Computed values

When a neutral vacant tellurium site (next to 2 Pd, 1 Pt and 1 Te) in monoclinic PdPtTe₄ in P2₁/c (24-atom cell) is calculated with DFT (r2SCAN), the mean outward shift of the defect site's first shell of neighbours is 0.037 Å and the largest shift of a host atom is 0.193 Å.
When a neutral vacant gallium site in trigonal GaIn₃SSe₃ in P3m1 (32-atom cell) is calculated with r2SCAN+D3(BJ), the mean outward shift of the defect site's first shell of neighbours is -0.525 Å and the largest shift of a host atom is 1.141 Å.
When a neutral vacant lithium site (site 2 of 2) in triclinic CuLi₂MoO₈W in P1 (26-atom cell) is calculated with DFT (r2SCAN), the mean outward shift of the defect site's first shell of neighbours is 0.064 Å and the largest shift of a host atom is 0.346 Å.
We ran DFT (PBEsol) on a neutral silicon-on-germanium antisite (site 2 of 5) in trigonal Ge₅Si in P3m1 (24-atom cell) and found that its mean outward shift of the defect site's first shell of neighbours is -0.036 Å and its largest shift of a host atom is 0.042 Å.
When a neutral vacant nitrogen site (next to 2 Al and 2 In) in orthorhombic AlIn₂N₃ in Cmc2₁ (24-atom cell) is calculated with DFT (PBE), the mean outward shift of the defect site's first shell of neighbours is 0.018 Å and the largest shift of a host atom is 0.216 Å.
When a neutral molybdenum-on-tungsten antisite (site 1 of 3) in trigonal MoS₆Se₂W₃ in P3m1 (36-atom cell) is calculated with PBE+D3(BJ), the mean outward shift of the defect site's first shell of neighbours is -0.001 Å and the largest shift of a host atom is 0.005 Å.
When a neutral vacant oxygen site (site 3 of 3) in triclinic In₄O₃Te₃ in P1 (30-atom cell) is calculated with DFT (r2SCAN) (remark: doubtful: the cell's symmetry or starting geometry may have kept it from a lower structure), the mean outward shift of the defect site's first shell of neighbours is 0.233 Å and the largest shift of a host atom is 0.779 Å.
When a neutral niobium-on-molybdenum antisite (site 2 of 3) in orthorhombic Mo₃NbS₈ in Pmm2 (24-atom cell) is calculated with r2SCAN+D3(BJ), the mean outward shift of the defect site's first shell of neighbours is 0.028 Å and the largest shift of a host atom is 0.033 Å.
When a neutral Sn-on-Si antisite in SiSn in Imm2 (32-atom cell) is calculated with DFT (PBE), the mean outward shift of the defect site's first shell of neighbours is 0.175 Å.
When a neutral vacant boron site (site 3 of 3) in hP12-B₂W (48-atom cell) is calculated with DFT (r2SCAN), the mean outward shift of the defect site's first shell of neighbours is -0.083 Å and the largest shift of a host atom is 0.083 Å.
When a neutral vacant nitrogen site (next to 1 In and 5 Sc) in orthorhombic InN₈Sc₆Y in Cmmm (32-atom cell) is calculated with DFT (PBE), the mean outward shift of the defect site's first shell of neighbours is 0.050 Å and the largest shift of a host atom is 0.299 Å.
When a neutral vacant magnesium site (site 2 of 2) in monoclinic CdF₈Mg₃ in P2/m (24-atom cell) is calculated with DFT (r2SCAN), the mean outward shift of the defect site's first shell of neighbours is 0.180 Å and the largest shift of a host atom is 0.363 Å.